Within r²SCAN, ScCuAl2 (P4/mmm, no. 123) is found to have a net magnetic moment of 0.00 μB/atom.
MoReIr2 (Cmcm, no. 63) was studied in r²SCAN, where its net magnetic moment equals 0.00 μB/atom.
Within r²SCAN, BaZrN2 (Pna21, no. 33) is found to have a net magnetic moment of 0.00 μB/atom.
Within r2SCAN+rVV10, Ra2Ba2O(O2)3 (Pmma) is found to have a net magnetic moment of 0.00 μB/atom.